Calculated properties

Formula & Symmetry & Theory & Remark & Formation energy [eV/atom] \\
\hline
As2HfSi2Zr & P4mm & HSE06 & doubtful: it includes the strain energy of another functional's geometry & -0.8 \\